Calculated properties

[DFT (r2SCAN)] chromic sulfide (Cr2S3) in No. 167: highest magnetic moment on any atom = 2.79 Bohr magnetons, net magnetization = 0.82 T, lowest energy among non-FM spin configurations, referenced to FM = 23 meV per magnetic atom [measured: Cr2S3 (β, R-3): ordered moment = 1.72 μB (for Cr, 4.2 K, Cr I site)]